At the PBEsol level, Pd3Ni (I4/mmm, #139) shows a density of states within about 0.4 eV of the Fermi level of 1.519 states/eV per atom, a spin polarisation near the Fermi level of -41.79 % and a largest spin moment on one atom of 0.878 μB.

According to r2SCAN, Y4O3 (Fmmm, #69) has a density of states within about 0.4 eV of the Fermi level of 0.563 states/eV per atom.

According to PBEsol, Y_Nb in A15 Nb3Al (site fraction 1/24) has a density of states within about 0.4 eV of the Fermi level of 1.197 states/eV per atom.

At the LDA level, Sc5TiAs6 (C2/m, #12) shows a density of states within about 0.4 eV of the Fermi level of 0.321 states/eV per atom.

According to HSE06, P_As (next to 6 Cr and 3 Ti) in TiCrAs (P-62m, #189) (site fraction 1/9) has a density of states within about 0.4 eV of the Fermi level of 0.444 states/eV per atom.

At the PBEsol level, F_H in CeIrAlH2 (P63/mmc, #194) (site fraction 1/12) shows a density of states within about 0.4 eV of the Fermi level of 1.580 states/eV per atom, a spin polarisation near the Fermi level of 37.08 % and a largest spin moment on one atom of 0.606 μB.

At the HSE06 level, Ti4NiPt (P4/mmm) shows a density of states within about 0.4 eV of the Fermi level of 0.515 states/eV per atom.

According to PBEsol, NbFeNiGa (F-43m) has a density of states within about 0.4 eV of the Fermi level of 0.709 states/eV per atom, a spin polarisation near the Fermi level of 1.34 % and a largest spin moment on one atom of 1.109 μB.

At the r2SCAN level, Ru7IrSi8 (Fmmm, #69) (remark: doubtful) shows a density of states within about 0.4 eV of the Fermi level of 0.344 states/eV per atom.

According to PBEsol, v_In⁰ in CaMgIn (I4/mmm, #139) (30 atoms per supercell) has a density of states within about 0.4 eV of the Fermi level of 0.657 states/eV per atom.

According to HSE06, Ca_Cu in T′-La2CuO4 (site fraction 1/5) (remark: doubtful: a missing or small moment may come from starting with too little spin, or none) has a density of states within about 0.4 eV of the Fermi level of 0.051 states/eV per atom.

According to HSE06, Mg7PbGe4 (C2/m, #12) (close dopant pair) has a density of states within about 0.4 eV of the Fermi level of 0.236 states/eV per atom.

According to HSE06, P substituting for N (next to 6 Ti) in VTiCN (R3m) (1 in 8) has a density of states within about 0.4 eV of the Fermi level of 0.330 states/eV per atom.

At the PBEsol level, Ti_Co in CoSn2 (I4/mcm, #140) (site fraction 1/8) shows a density of states within about 0.4 eV of the Fermi level of 0.612 states/eV per atom.

At the PBEsol level, Te_Se (site 2 of 2) in Ba4Se2IBr (P2/m, #10) (site fraction 1/8) shows a density of states within about 0.4 eV of the Fermi level of 0.441 states/eV per atom.

At the mBEEF level, L12 Ni3Ge shows a density of states within about 0.4 eV of the Fermi level of 0.628 states/eV per atom.

At the HSE03 level, Li substituting for Nb in Nb3Te (Pm-3n) (16.7% Li) shows a density of states within about 0.4 eV of the Fermi level of 0.542 states/eV per atom.

At the r²SCAN+rVV10 level, Mn substituting for Pt in Pt2CuAl (P4/mmm) (1 in 16) shows a density of states within about 0.4 eV of the Fermi level of 0.235 states/eV per atom, a spin polarisation near the Fermi level of -18.10 %, a net spin moment of the cell of 4.237 μB and a largest spin moment on one atom of 3.956 μB.

At the PBEsol level, Sc3ZnO (P63/m, #176) shows a density of states within about 0.4 eV of the Fermi level of 0.830 states/eV per atom.

According to r2SCAN, Hf_Cu in Cu3Sn (P63/mmc, #194) (site fraction 1/18) has a density of states within about 0.4 eV of the Fermi level of 0.275 states/eV per atom.

According to LDA, Ga4PSb3 (R3m, #160) has a density of states within about 0.4 eV of the Fermi level of 0.063 states/eV per atom.

At the rev-vdW-DF2 level, Hf_Ti in La3TiSb5 (P63/mcm, #193) (site fraction 1/4) (remark: doubtful) shows a density of states within about 0.4 eV of the Fermi level of 0.349 states/eV per atom.

According to r2SCAN, Bi substituting for Pd (4-fold site) in Pd2Si (P31m) (1 in 18) has a density of states within about 0.4 eV of the Fermi level of 0.259 states/eV per atom.

According to HSE06, Y3PtZn2 (P-3m1, #164) has a density of states within about 0.4 eV of the Fermi level of 0.469 states/eV per atom.